Within DFT (r2SCAN), a Ga atom (bonded to 4 O; 3.30 Å from the defect) at an O vacancy (charge +2; the missing O was bonded to 2 Ga and 1 Zn; nearest metals Zn at 1.7 Å, Ga at 2.2 Å, Ga at 2.6 Å, Ga at 3.1 Å and Zn at 3.1 Å) in amorphous gallium zinc oxide with an atomic Ga:Zn ratio of 2:1 (remark: not checked against measurements; a learned potential made the glass; includes a lasting rearrangement of the glass; without the cell's charged background, about 0.2 eV higher per unit of positive charge; with the core hole its sign may differ) is found to have an initial-state gallium 1s core-electron binding energy minus its mean value in the film without defects of -0.11 eV and an initial-state Ga 1s core-level shift (CLS) from the same atom's binding energy in the pristine structure of 0.20 eV.
A Ga atom (with a share of the trapped electrons; neighbours O at 1.81, 1.91 and 1.95 Å; nearest metal In at 2.57 Å; 3.46 Å from the defect) at interstitial H (charge -1; as a hydroxyl; nearest metals Ga at 2.3 Å, Zn at 2.5 Å, Zn at 2.8 Å, Ga at 2.9 Å and In at 2.9 Å) in amorphous phase of In-Ga-Zn-O with 2:3:1 cation stoichiometry was studied in DFT (r2SCAN) (remark: not checked against measurements; a learned potential made the glass; it may ionize in a larger cell; metals trap two of the electrons, and in HSE06 such forms are almost never as stable as charge +1; without the cell's charged background, about 0.2 eV higher per unit of positive charge; with the core hole its sign may differ), where its initial-state gallium 1s core-electron binding energy minus its mean value in the film without defects equals -0.42 eV and its initial-state Ga 1s core-level shift (CLS) from the same atom's binding energy in the pristine structure equals -0.42 eV.
Within DFT (r2SCAN), a Ga atom (bonded to 4 O; 3.74 Å from the defect) at interstitial H (charge -1; as H on metal; nearest metals Ga at 1.5 Å, Zn at 2.3 Å, Ga at 3.1 Å, Ga at 3.2 Å and Ga at 3.2 Å) in amorphous phase of In-Ga-Zn-O with 1:2:1 cation stoichiometry (remark: not checked against measurements; a learned potential made the glass; usually not the lowest form at this charge; without the cell's charged background, about 0.2 eV higher per unit of positive charge; with the core hole its sign may differ) is found to have an initial-state gallium 1s core-electron binding energy minus its mean value in the film without defects of -0.15 eV and an initial-state Ga 1s core-level shift (CLS) from the same atom's binding energy in the pristine structure of 0.07 eV.
A Ga atom (bonded to 5 O; 3.66 Å from the defect) at an O vacancy (charge +2; the missing O was bonded to 3 Ga; nearest metals Ga at 1.6 Å, Ga at 2.1 Å, Ga at 2.2 Å, Ga at 3.1 Å and Ga at 3.3 Å) in a-Ga2O3 was studied in DFT (r2SCAN) (remark: not checked against measurements; a learned potential made the glass; includes a lasting rearrangement of the glass; without the cell's charged background, about 0.2 eV higher per unit of positive charge; with the core hole its sign may differ), where its initial-state gallium 1s core-electron binding energy minus its mean value in the film without defects equals 0.25 eV and its initial-state Ga 1s core-level shift (CLS) from the same atom's binding energy in the pristine structure equals -0.23 eV.
A Ga atom (bonded to 5 O; 3.57 Å from the defect) at an O vacancy (charge +2; the missing O was bonded to 3 In; nearest metals In at 2.3 Å, In at 2.6 Å, Ga at 2.9 Å, In at 3.3 Å and Ga at 3.4 Å) in amorphous indium gallium oxide with an atomic In:Ga ratio of 2:1 was studied in DFT (r2SCAN) (remark: not checked against measurements; a learned potential made the glass; without the cell's charged background, about 0.2 eV higher per unit of positive charge; with the core hole its sign may differ), where its initial-state gallium 1s core-electron binding energy minus its mean value in the film without defects equals -0.12 eV and its initial-state Ga 1s core-level shift (CLS) from the same atom's binding energy in the pristine structure equals 0.01 eV.
A Ga atom (bonded to 4 O; 2.96 Å from the defect) at an O vacancy holding one H (charge -1; as H on metal; the missing O was bonded to 1 In and 3 Zn; nearest metals In at 1.6 Å, Zn at 2.0 Å, Zn at 2.0 Å, Zn at 2.2 Å and Zn at 3.1 Å) in amorphous phase of In-Ga-Zn-O with 2:1:3 cation stoichiometry was studied in DFT (r2SCAN) (remark: not checked against measurements; a learned potential made the glass; it may ionize in a larger cell; metals trap two of the electrons, and in HSE06 such forms are almost never as stable as charge +1; without the cell's charged background, about 0.2 eV higher per unit of positive charge; with the core hole its sign may differ), where its initial-state gallium 1s core-electron binding energy minus its mean value in the film without defects equals -0.21 eV and its initial-state Ga 1s core-level shift (CLS) from the same atom's binding energy in the pristine structure equals -0.07 eV.
A Ga atom (bonded to 4 O; 3.59 Å from the defect) (the higher in shift of 2 such) at an O vacancy holding one H (charge +1; as H on metal; the missing O was bonded to 3 Ga; nearest metals Ga at 1.9 Å, Ga at 2.1 Å, Ga at 2.4 Å, Ga at 3.4 Å and Ga at 3.6 Å) in amorphous indium gallium oxide with an atomic In:Ga ratio of 1:5 was studied in DFT (r2SCAN) (remark: not checked against measurements; a learned potential made the glass; includes a lasting rearrangement of the glass; without the cell's charged background, about 0.2 eV higher per unit of positive charge; with the core hole its sign may differ), where its initial-state gallium 1s core-electron binding energy minus its mean value in the film without defects equals 0.66 eV and its initial-state Ga 1s core-level shift (CLS) from the same atom's binding energy in the pristine structure equals 0.33 eV.
A Ga atom (bonded to 5 O; 3.01 Å from the defect) at an O vacancy holding two H (charge 0; as two H on metals; the missing O was bonded to 3 Ga and 1 Zn; nearest metals Ga at 1.7 Å, Ga at 2.0 Å, Ga at 2.4 Å, Zn at 2.7 Å and Ga at 3.5 Å) in amorphous phase of In-Ga-Zn-O with 1:4:1 cation stoichiometry was studied in DFT (r2SCAN) (remark: not checked against measurements; a learned potential made the glass; with the core hole its sign may differ), where its initial-state gallium 1s core-electron binding energy minus its mean value in the film without defects equals -0.47 eV and its initial-state Ga 1s core-level shift (CLS) from the same atom's binding energy in the pristine structure equals -0.01 eV.
A Ga atom (bonded to 4 O; 2.69 Å from the defect) at an O vacancy holding two H (charge +2; as one H on metal and a hydroxyl; the missing O was bonded to 3 Ga; nearest metals Ga at 1.8 Å, Ga at 2.0 Å, Ga at 2.2 Å, Ga at 3.1 Å and Zn at 3.6 Å) in amorphous Ga-Zn oxide (Ga:Zn = 5:1) was studied in DFT (r2SCAN) (remark: not checked against measurements; a learned potential made the glass; without the cell's charged background, about 0.2 eV higher per unit of positive charge; with the core hole its sign may differ), where its initial-state gallium 1s core-electron binding energy minus its mean value in the film without defects equals 0.20 eV and its initial-state Ga 1s core-level shift (CLS) from the same atom's binding energy in the pristine structure equals 0.17 eV.
Within DFT (r2SCAN), a Ga atom (bonded to 4 O; to 5 O without the defect; 2.30 Å from the defect) at an O vacancy (charge 0; the missing O was bonded to 2 Ga and 2 Zn; nearest metals Zn at 1.5 Å, Ga at 1.5 Å, Zn at 2.3 Å, Ga at 2.3 Å and Ga at 3.5 Å) in amorphous phase of In-Ga-Zn-O with 1:3:2 cation stoichiometry (remark: not checked against measurements; a learned potential made the glass; with the core hole its sign may differ) is found to have an initial-state gallium 1s core-electron binding energy minus its mean value in the film without defects of 0.17 eV and an initial-state Ga 1s core-level shift (CLS) from the same atom's binding energy in the pristine structure of 0.16 eV.
A Ga atom (bonded to 4 O; 3.63 Å from the defect) at an O vacancy (charge +2; the missing O was bonded to 1 In, 1 Ga and 1 Zn; nearest metals In at 2.1 Å, Ga at 2.1 Å, Zn at 2.4 Å, In at 3.2 Å and Ga at 3.3 Å) in amorphous phase of In-Ga-Zn-O with 3:1:1 cation stoichiometry was studied in DFT (r2SCAN) (remark: not checked against measurements; a learned potential made the glass; without the cell's charged background, about 0.2 eV higher per unit of positive charge; with the core hole its sign may differ), where its initial-state gallium 1s core-electron binding energy minus its mean value in the film without defects equals 0.15 eV and its initial-state Ga 1s core-level shift (CLS) from the same atom's binding energy in the pristine structure equals -0.10 eV.
Within DFT (r2SCAN), a Ga atom (bonded to 5 O; 2.84 Å from the defect) at an O vacancy holding one H (charge +1; as H on metal; the missing O was bonded to 2 Ga and 1 Zn; nearest metals Ga at 1.8 Å, Zn at 1.9 Å, Ga at 2.8 Å, Ga at 3.2 Å and In at 3.5 Å) in amorphous phase of In-Ga-Zn-O with 10:1:1 cation stoichiometry (remark: not checked against measurements; a learned potential made the glass; without the cell's charged background, about 0.2 eV higher per unit of positive charge; with the core hole its sign may differ) is found to have an initial-state gallium 1s core-electron binding energy minus its mean value in the film without defects of 0.06 eV and an initial-state Ga 1s core-level shift (CLS) from the same atom's binding energy in the pristine structure of -0.09 eV.
A Ga atom (with a share of the trapped electrons; neighbours O at 1.87, 1.88 and 2.10 Å; nearest metal Zn at 2.62 Å; 1.49 Å from the defect) at an O vacancy (charge 0; the missing O was bonded to 1 Ga and 2 Zn; nearest metals Ga at 1.5 Å, Zn at 1.6 Å, Zn at 1.8 Å, Zn at 2.9 Å and Zn at 3.8 Å) in amorphous gallium zinc oxide with an atomic Ga:Zn ratio of 1:1 was studied in DFT (r2SCAN) (remark: not checked against measurements; a learned potential made the glass; with the core hole its sign may differ), where its initial-state gallium 1s core-electron binding energy minus its mean value in the film without defects equals 0.14 eV and its initial-state Ga 1s core-level shift (CLS) from the same atom's binding energy in the pristine structure equals 0.40 eV.
A Ga atom (bonded to 4 O; to 5 O without the defect; 2.27 Å from the defect) at an O vacancy with one H 3.4 Å away (charge -1; as H on metal; the missing O was bonded to 2 Ga and 2 Zn; the metals nearest to the vacant site are Zn at 1.3 Å, Zn at 1.6 Å, Ga at 2.3 Å, In at 2.8 Å and Ga at 3.2 Å) in a-InGaZnO4 (cooling rate 3 K/ps) was studied in DFT (r2SCAN) (remark: not checked against measurements; a learned potential made the glass; it may ionize in a larger cell; metals trap two of the electrons, and in HSE06 such forms are almost never as stable as charge +1; without the cell's charged background, about 0.2 eV higher per unit of positive charge; with the core hole its sign may differ), where its initial-state gallium 1s core-electron binding energy minus its mean value in the film without defects equals 0.15 eV and its initial-state Ga 1s core-level shift (CLS) from the same atom's binding energy in the pristine structure equals 0.18 eV.
A Ga atom (bonded to 4 O; 2.37 Å from the defect) at an O vacancy (charge 0; the missing O was bonded to 2 Ga and 1 Zn; nearest metals Zn at 1.5 Å, Ga at 1.9 Å, Ga at 2.4 Å, Zn at 3.2 Å and Zn at 3.4 Å) in amorphous gallium zinc oxide with an atomic Ga:Zn ratio of 1:2 was studied in DFT (r2SCAN) (remark: not checked against measurements; a learned potential made the glass; with the core hole its sign may differ), where its initial-state gallium 1s core-electron binding energy minus its mean value in the film without defects equals 0.57 eV and its initial-state Ga 1s core-level shift (CLS) from the same atom's binding energy in the pristine structure equals 0.09 eV.
Within DFT (r2SCAN), a Ga atom (bonded to 5 O; 2.62 Å from the defect) at an O vacancy (charge +2; the missing O was bonded to 1 In and 2 Ga; nearest metals Ga at 2.1 Å, In at 2.1 Å, Ga at 2.2 Å, Ga at 2.6 Å and Ga at 3.4 Å) in amorphous indium gallium oxide with an atomic In:Ga ratio of 1:2 (remark: not checked against measurements; a learned potential made the glass; without the cell's charged background, about 0.2 eV higher per unit of positive charge; with the core hole its sign may differ) is found to have an initial-state gallium 1s core-electron binding energy minus its mean value in the film without defects of 0.44 eV and an initial-state Ga 1s core-level shift (CLS) from the same atom's binding energy in the pristine structure of 0.15 eV.